{"formula": "diamond cubic silicon", "sg": "Fd-3m, #227", "case": "Se_Si–N_Si, charge +1, C3v symmetry", "xc": "HSE06 at r2SCAN's lattice", "average distance between the defect N and its 3 neighbouring Si atoms in a supercell of 64 lattice sites [angstrom]": 1.836}